TiGe3 [Cmcm], in the ScGe3 lattice by HSE06 (remark: doubtful: the k-mesh, or the interpolation on it, may be too coarse) -> density of states within about 0.2 eV of the Fermi level 0.395 states/eV per atom